Q: What does DFT-PBE give for O8Si3Ti in R-3m (ordered R3m structure with 12% unlike-atom pairs)?
A: The energy measured from that of the R3m ordering with an unlike-pair fraction of 50% is 17.42 meV per atom.